[DFT (r2SCAN)] ScTaN2 (P63/mmc), (11-20) surface, 7.6 Å film: mean distance to the nearest neighbour = 2.097 Å, distance between the film's outermost nuclei = 6.243 Å, shortest distance between two atoms = 1.959 Å
[EAM (force field)] intermetallic Ti2MoAl8Ni (P3m1): elastic constant C44 = 25.65 GPa, highest zone-centre vibration of the computed cell = 417.0 cm⁻¹, Poisson's ratio (Hill average) = 0.332, longitudinal speed of sound in a polycrystal = 5.288 km/s, transverse speed of sound in a polycrystal = 2.653 km/s, elastic Debye temperature = 347.9 K
[r2SCAN-L] CaCu2As2 (calcium copper arsenide) (P4/nmm), (100) surface plane, 8.2 Å film: density of states within about 0.2 eV of the Fermi level = 0.525 states/eV per atom
[DFT (r2SCAN)] Sn2Si5Ge7 (P1), neutral Ge-on-Si antisite defect (GeSi) (site 1 of 5), 28-atom cell: mean outward shift of the defect site's first shell of neighbours = 0.041 Å, largest shift of a host atom = 0.044 Å
[DFT (r2SCAN)] GaNbO4 (gallium niobium oxide) (Pnc2), (010) surface plane, 4.7 Å film: surface energy = 1.14 J/m2
[sX-LDA] Hf2SnS4Se2 (Cm): calculated band gap = 1.08 eV
[DFT (LDA)] SnGe4Se3Te2 (Cm), neutral Sn-on-Te antisite defect (SnTe) (3-fold site), 30-atom cell, from the pure elements (remark: doubtful: it includes the strain energy of another functional's geometry): formation energy = 1.31 eV
[r2SCAN+SOC] Sc4Pt2AuAg (R-3m), neutral Pt-on-Au antisite, 32-atom cell, from the pure elements (remark: doubtful: it includes the strain energy of another functional's geometry): formation energy = -0.85 eV
[hybrid DFT (HSE06)] Ti5FeN6 (titanium iron nitride) (C2/m), (010) surface plane, 13.4 Å film (remark: not the ground state): work function = 3.25 eV
[DFT (r2SCAN)] SrSiO3 (Pm-3m), Au substituting for Si, 1 in 8: net spin moment of the cell = 1 μB, largest spin moment on one atom = 0.547 μB
[DFT (PBEsol)] intermetallic Zr8Cu (I4/mmm), (001) surface plane, 8.4 Å film: calculated band gap = 0.00 eV
[rev-vdW-DF2] LaOs2B2 (Fddd): density of states within about 0.4 eV of the Fermi level = 0.458 states/eV per atom
[HISS] intermetallic Mg3Au2In (Pmc21), Pb substitutional on In (PbIn), 1 in 4: density of states within about 0.4 eV of the Fermi level = 0.235 states/eV per atom
[DFT (r2SCAN)] La3CoGa3Ge2 (lanthanum cobalt gallium germanide) (P31m), neutral Ga self-interstitial (Ga_i), 27-atom cell: density of states within about 0.4 eV of the Fermi level = 0.421 states/eV per atom, spin polarisation near the Fermi level = -2.17 %, net spin moment of the cell = 2.722 μB, largest spin moment on one atom = 1.105 μB
[vdW-DF3-opt2] Ba3In2O5Se (P4/mmm), neutral Cu interstitial (Cu_i), 33-atom cell, from the pure elements (remark: doubtful: it includes the strain energy of another functional's geometry): formation energy = 2.17 eV
[DFT (PBEsol)] CsBeBr3 (cesium beryllium bromide) (Cmc21), Te substitutional on Br (TeBr) (next to 2 Be), 1 in 18: calculated widest gap near the Fermi level = 3.059 eV, calculated gap between filled and empty levels = 0.714 eV
[DFT (r2SCAN)] intermetallic RuAl12 (Im-3): lattice constant a = 7.464 Å
[hybrid DFT (HSE06)] In2AlPSb2 (I-4m2): volume = 29.8 Å³/atom
[DFT (r2SCAN)] intermetallic Ca2AgAl7 (P4mm), Mg substitutional on Ag (MgAg), 1 in 4: density of states within about 0.4 eV of the Fermi level = 0.232 states/eV per atom
[DFT (r2SCAN)] intermetallic Rh6CuAl5 (C2/m), neutral Rh-on-Al antisite defect (RhAl) (site 1 of 3), 36-atom cell: mean outward shift of the defect site's first shell of neighbours = 0.044 Å, largest shift of a host atom = 0.051 Å
[DFT (r2SCAN)] Cs2SrMnBr6 (cesium strontium manganese bromide) (P-3m1): largest spin moment on one atom = 4.620 μB
[PET-OMat-S (machine-learned potential)] V5Mo2 (C2/m) (remark: without LO-TO splitting): highest zone-center phonon = 264 cm-1
[DFT (r2SCAN)] intermetallic Mo4Al3 (I4/mmm), Pb substitutional on Al (PbAl) (next to 8 Al and 6 Mo), 1 in 15: substitution energy = 2.06 eV
[hybrid DFT (HSE06)] intermetallic Mo3Pt2Cu3 (P-4m2), neutral Cu vacancy (VCu) (next to 4 Cu, 4 Mo and 4 Pt), 32-atom cell: density of states within about 0.4 eV of the Fermi level = 0.460 states/eV per atom